compound & symmetry & system & method & remark & result \\
\hline
tetragonal PbTiO3 & P4mm & K on Ti's site & HSE & this charge state isn't settled & d$_{NN}$(K–O) at q = -1 2.37 angstrom; displacement of K from the lattice site in charge state -1 0.33 angstrom; d$_{NN}$(K–O) at q = -3 2.34 angstrom; displacement of K from the lattice site in charge state -3 0.27 angstrom \\
MgAl2O4 spinel & Fd-3m & K on Mg's site & DD-RSH-CAM & - & d$_{NN}$(K–O) at q = 0 2.13 angstrom; displacement of K from the lattice site in charge state 0 0.12 angstrom; d$_{NN}$(K–O) at q = -1 2.20 angstrom; displacement of K from the lattice site in charge state -1 0.01 angstrom \\
ceria (CeO$_2$) & - & interstitial K atom (K$_\text{i}$) & HSE & - & d$_{NN}$(K–O) at q = +1 2.45 angstrom; d$_{NN}$(K–O) at q = 0 2.45 angstrom \\